tetragonal LaHfAs (P4/nmm, no. 129)
functional: HSE06 hybrid DFT
remark: without LO-TO splitting
top optical phonon: 187 cm-1

orthorhombic ZrCuGaAl (Pmmm, no. 47)
functional: HSE12s
remark: without LO-TO splitting
top optical phonon: 330 cm-1

elpasolite K2LiAlH6, -0.8% (001) biaxial strain
functional: DFT (PBEsol)
remark: without LO-TO splitting
top optical phonon: 1486 cm-1

tetragonal Cs2SrSnTe4 (I-42m, no. 121)
functional: DFT (PBEsol)
remark: without LO-TO splitting
top optical phonon: 175 cm-1